Calculated properties

Crystal	Case	Functional	Remark	Estimated final outward KE of escaped HfF₅ following a recoil of 15.31 eV [eV]
rearranged form of amorphous HfO2 with F, then modified (O replaced by 2 F: 3.3 per nm²)	recoil ejection of HfF from the surface, kick along the outward normal to the group HfF as a whole, which has 1 Hf-O and 5 Hf-F bonds to the surface and whose Hf lies 2.21 Å below the highest atom, 1.19 nm² cell at 0 K	r²SCAN molecular dynamics	not checked against measurements; it probably comes clear as an ion, and the cost of making it neutral is counted; may be off, as the trajectory didn't conserve energy well; a learned potential made the glass	0.30